DFT results

CeRuPO [P4/nmm, no. 129]; DFT (r2SCAN); electric field gradient V_zz at Ru 5.85 ×10²¹ V/m²; asymmetry parameter of the electric field gradient at Ru 0.00; Ru quadrupolar coupling constant C_Q (absolute value) 65.1 MHz; highest pure quadrupole resonance frequency of ruthenium 19.5 MHz; electric field gradient V_zz at P -2.14 ×10²¹ V/m²; asymmetry parameter of the electric field gradient at P 0.00